Computed values

* monoclinic BiScSb2Se2Te4 (space group Pm), +0.5% (010) biaxial strain: rVV10 frequency of the lowest Γ-point optical mode (negative values denote imaginary frequencies) 37.54 cm^-1
* monoclinic Ti4BO (space group P2/m): DFT (PBEsol) frequency of the lowest Γ-point optical mode (negative values denote imaginary frequencies) 186.2 cm^-1
* rhombohedral BeCs4P2 (space group R-3m): hybrid DFT (HSE06) frequency of the lowest Γ-point optical mode (negative values denote imaginary frequencies) 37.41 cm^-1
* In4NP2As (space group P-4m2): GFN1-xTB (tight binding) frequency of the lowest Γ-point optical mode (negative values denote imaginary frequencies) 24.59 cm^-1